Compound; System; Theory; Remark; Result
intermediate in the aqueous oxidation of the Si-C bond of Si(OSiH3)(OH)2-CH3 (a cluster model of a low-k organosilicate) by peracetic acid; "3 further explicit waters, etchant at 1 mol/L, multistep oxidation; at this point: adduct"; ωB97M-V/SMD//B3LYP-D4; -; "Si-C Wiberg bond order (bond to the leaving group) 0.78; intrinsic atomic orbital charge on the central Si 1.77 e; intrinsic atomic orbital charge on the leaving C -0.92 e"
wurtzite zinc monoxide; Ag–Li defect pair (Ag(Zn)–Li(Zn)), charge -1, spin 1/2, about Cs symmetry, nucleus: Ag with 4 O at 2.02 to 2.31 Å, part of the defect and with the most spin; PBEsol on HSE06 geometries; "transition-metal guests' couplings missed their lab check; the orbital term is left out, and may be large"; "isotropic ¹⁰⁷Ag hyperfine coupling a -48.0 MHz; axial ¹⁰⁷Ag hyperfine coupling b (A∥ = a + 2b) -19.9 MHz"